Calculated properties

According to r2SCAN on HSE06 geometries, a sulfur–oxygen defect pair (S_C–O_C) in cubic C in Fd-3m, #227 (charge +1, spin 1/2, about Cs symmetry, nucleus: C with 3 C at 1.48 to 1.50 Å, with the most spin) has a net spin on the atom (in its Voronoi cell) of 0.660 electrons. At the r2SCAN+rVV10 level, the ligand transfer F* + SiHCl(CH3)2 → Cl* + SiHF(CH3)2, which hands Cl to a top Sc atom (originally bonded to 5 F) on five-coordinate site of ScF3(100) (A = 1.62 nm² per surface cell) (remark: this method missed its lab check on barriers; a lower path may exist; a more strongly bound state lies off this path) shows an overall barrier (largest rise from any state to a later one, desorption included) of 0.74 eV. At the rev-vdW-DF2 level, the reaction Ni(CH2CHCH2)(Cp)* → Ni(CH2CCH2)(Cp)* + H* on Si-terminated NiSi2(111) precovered with 7.8 Cl per nm² (lateral cell area: 1.15 nm²) (remark: the surface itself rearranges; the layer rearranges into a higher form than its reference, and a lower one may exist) shows a C-H distance in the transition state (breaking bond) of 1.88 Å, a magnitude of the transition state's imaginary frequency (rigid slab) of 500 cm-1, a net Bader charge on the adsorbate in the transition state of -0.31 e and a zero-point correction to the forward barrier of -0.21 eV. According to ωB97M-V//ωB97X-D3(BJ), the gas-phase reaction Al(CH3)2I + HI → Al(CH3)I2 + CH4 has a Eckart tunneling factor at the highest transition state (100 °C) of 1.4, a Eckart tunneling factor at the highest transition state (200 °C) of 1.2, a Eckart tunneling factor at the highest transition state (300 °C) of 1.1 and a Eckart tunneling factor at the highest transition state (400 °C) of 1.1. At the LAK on r2SCAN geometries level, a Ga atom (bonded to 4 O; 2.45 Å from the defect) at interstitial H (charge +1; as a hydroxyl; nearest metals Ga at 2.4 Å, Ga at 2.6 Å, Ga at 2.8 Å, In at 3.1 Å and Zn at 3.1 Å) in a-InGaZnO (In:Ga:Zn = 2:1:1) (remark: such values missed their lab check; a learned potential made the glass) shows a quadrupole coupling C_Q of ⁷¹Ga of -24.9 MHz. According to rev-vdW-DF2, dissociation of adsorbed CH2NH into CH2N* and H* on Al-terminated Ni2Al3(10-11) (remark: the surface itself rearranges) has a N-H distance in the transition state (breaking bond) of 1.47 Å, a magnitude of the transition state's imaginary frequency (rigid slab) of 1344 cm-1, a net Bader charge on the adsorbate in the transition state of -2.23 e and a zero-point correction to the forward barrier of -0.20 eV. At the r2SCAN on HSE06 geometries level, F on O's site next to Sr on La's site in hexagonal La2O3 in P-3m1 (charge +1, spin 1/2, on the O site with 6 La at a mean 2.73 Å, about C1 symmetry, nucleus: F with 5 La at 2.79 to 2.83 Å, 1 Sr at 2.82 Å and 6 O at 3.05 to 3.18 Å, part of the defect, 3.98 Å from the atom with the most spin) (remark: a lower, rearranged state exists; in a test radical the isotropic part was over 25% off the all-electron value) shows an isotropic ¹⁹F hyperfine coupling a of -0.57 MHz and an axial ¹⁹F hyperfine coupling b (A∥ = a + 2b) of 0.67 MHz. According to DFT (PBEsol), beryllium replacing tantalum (Be_Ta) in cubic TaC (remark: not checked against measurements) has a change in formation energy at a hydrostatic volume change of -1.5% of -108 meV, a change in formation energy at a hydrostatic volume change of +1.5% of 91 meV, a change in formation energy at -2% biaxial strain in the (001) plane of -346 meV, a change in formation energy at +2% biaxial strain in the (001) plane of 127 meV, a change in formation energy at -1% strain under uniaxial stress along [100] of -62 meV and a change in formation energy at +1% strain under uniaxial stress along [100] of 34 meV. According to optB88-vdW//rev-vdW-DF2, SiH3Cl(ads) → SiH3(ads) + Cl(ads) over Cp-precovered (1.9 per nm²) Ni/Si-terminated NiSi(111) (lateral cell area: 1.54 nm²) (remark: not checked against measurements; an adsorbed state may be short-lived) has a reaction energy (each species adsorbed separately) of -1.49 eV. At the r2SCAN+rVV10 level, an I atom (bonded to Hf; one of 3 alike) of intact adsorbed HfI4 on fluorinated m-HfO2(-111) at a coverage of 18.3 F atoms nm⁻² (0.76 nm⁻² coverage) (remark: the surface is metastable, as it has a lower form; at best metastable, as a reacted form is lower; a bond of the surface opens) shows a bond length I-Hf of 2.68 Å and a height above the adsorbate-free surface's top heavy atom of 3.5 Å. At the r2SCAN ΔSCF on r2SCAN+rVV10 geometries level, a C atom (bonded to N and 3 C; C-N 1.48 Å, C-C 1.52 to 1.53 Å) of intact adsorbed SiH2(NHtBu)2 on bare Si(100) p(2×2) surface with tilted dimers (0.42 nm⁻² coverage) (remark: not checked against measurements; at best metastable, as a reacted form is lower) shows a core-level C 1s binding-energy shift (relative to C bonded to N and 3 C in gaseous SiH2(NHtBu)2) of -0.04 eV, an initial-state part of the C 1s shift (relative to C bonded to N and 3 C in gaseous SiH2(NHtBu)2) of 1.31 eV and a final-state (screening) part of the C 1s shift (relative to C bonded to N and 3 C in gaseous SiH2(NHtBu)2) of -1.35 eV. At the HISS level, substitutional carbon (C_O) with additional hydrogen near the a-Al2O3/a-InGaZnO4 heterointerface (0.1 Å into the a-InGaZnO4 from interface 2) (remark: one site in one model; a metastable level in HSE06; the glass itself may hold the carrier; its depth differs with its charge; the same calculation in HSE06 missed its lab check) shows a transition level above valence band of amorphous InGaZnO4 (0/-1) of 3.02 eV.